First-principles data

According to HSE06, HfCuGa (space group P-62m) has a theoretical band gap of 0.0 eV. At the vdW-DF3-opt1 level, neutral Ti on the Ga site (next to 1 Cu, 3 Ga and 7 Ti) in Ga3CuTi3 (space group C2/m, monoclinic) (42-atom host supercell, chemical potentials taken from the elemental phases) (remark: doubtful: it includes the strain energy of another functional's geometry) shows a formation energy of 1.3 eV. At the r2SCAN level, Rh at the Pt position in PtSr2H4 (space group I4/mmm, tetragonal) (1-in-5 replacement) shows a lattice constant a of 3.819 Å, a lattice constant c of 14.15 Å, a mean distance from the doped site to its 2 nearest neighbours of 1.677 Å and a change in volume per atom of 0.456 %. According to r2SCAN+rVV10, Ga at the Si position (next to 6 Cr and 4 Si) in Cr3Si4 (space group I4/mmm, tetragonal) (1-in-20 replacement) has a density of states within about 0.4 eV of the Fermi level of 0.344 states/eV per atom. According to PET-MAD-S 1.6 (machine-learned potential), Ag4Tl4S6TeSe (space group P1) has a transverse speed of sound in a polycrystal of 1.391 km/s and an elastic Debye temperature of 155.9 K. According to WC, the (100) surface of Sn2CaK2S4 (space group C2/m, monoclinic) (6.5 Å thick film) has an electron affinity of 2.1 eV. According to N12-SX, the (100) surface of BeNaP (space group P4/nmm, tetragonal) (5.6 Å thick film) (remark: doubtful: it includes the strain energy of another functional's geometry) has a surface energy of 0.7 J/m². At the r2SCAN+D3(BJ) level, the neutral Se vacancy (site 3 of 4) in Sn2Hf3S2Se8 (space group P-3m1, trigonal) (supercell size: 45 atoms) shows a mean outward shift of the defect site's first shell of neighbours of 0.336 Å and a largest shift of a host atom of 0.360 Å. At the r2SCAN+SOC level, LaIrAl (space group Pnma) shows a density of states within about 0.4 eV of the Fermi level of 0.567 states/eV per atom. At the r2SCAN level, the (101) surface of Al4Ag (space group I4/mmm, tetragonal) (11.4 Å thick film) (remark: doubtful) shows a density of states within about 0.2 eV of the Fermi level of 0.394 states/eV per atom. At the HSE06 level, Hf substituting for Ta (site 2 of 2) in Ta3Ti2VC6 (space group P-1) (1 in 6) shows a density of states within about 0.4 eV of the Fermi level of 0.264 states/eV per atom. At the r2SCAN+rVV10 level, the (100) surface of Co2PtNi (space group I4/mmm) (3.6 Å film) (remark: doubtful: it includes the strain energy of another functional's geometry) shows a surface energy of 2.6 J/m². According to HSE06, Hf at the Y position in ScYB4 (space group P6/mmm, hexagonal) (1-in-9 replacement) has a density of states within about 0.4 eV of the Fermi level of 0.233 states/eV per atom. According to r2SCAN+rVV10+SOC, a neutral Rh vacancy in ZrRhNiIn (space group F-43m) (32-atom cell) has a density of states within about 0.4 eV of the Fermi level of 0.714 states/eV per atom. At the r2SCAN+rVV10 level, P at the N position in NbCrCN (space group P4/mmm, tetragonal) (1-in-8 replacement) shows a substitution energy of 2.7 eV. According to optB88-vdW, neutral Al on the Nb site in AlWNbC (space group P-3m1, trigonal) (supercell size: 32 atoms) has a density of states within about 0.4 eV of the Fermi level of 0.421 states/eV per atom.